DFT results

(0001)-oriented Ca₅LaGe₃ surface (P3m1), alt. termination
functional: PBEsol
surface energy σ: 0.56 J/m^2

KPb3SnV3O12 (P-3), (0001) surface
functional: r2SCAN
surface energy σ: 0.24 J/m^2

(21̄1̄6)-oriented LiBaLaMoO₆ surface (R3)
functional: r2SCAN
surface energy σ: 0.79 J/m^2

(1 1 0)-oriented AgAl₂ surface (Fm3̄m)
functional: r2SCAN
surface energy σ: 1.13 J/m^2

(1 1 0)-oriented Zn₂SnSiN₄ surface (Pc)
functional: r2SCAN+rVV10
remark: may be polar
surface energy σ: 2.00 J/m^2

(1 1 0)-oriented TaNiRh surface (I4mm), treated as non-magnetic
functional: r2SCAN
surface energy σ: 2.24 J/m^2

(1 1 0)-oriented chalcopyrite ZnSnN₂ surface
functional: r2SCAN
surface energy σ: 1.69 J/m^2

(1 1 1)-oriented Hg₅Cd₁₂GeSe₆S₁₂ surface (Cm)
functional: r2SCAN+rVV10
surface energy σ: 0.40 J/m^2

(1 0 1)-oriented Mg₂₉Ga₂Te₃₂ surface (P4̄2m)
functional: r2SCAN+rVV10
remark: may be polar
surface energy σ: 0.48 J/m^2

(1 2 3)-oriented NdAgCl₄ surface (I4₁/a)
functional: r2SCAN+rVV10
surface energy σ: 0.38 J/m^2

(1 0 1)-oriented NaCrF₆ surface (Pnma)
functional: r2SCAN+U+rVV10
surface energy σ: 0.25 J/m^2

(1 5 0)-oriented V₂WC₃ surface (Immm)
functional: r2SCAN
surface energy σ: 1.53 J/m^2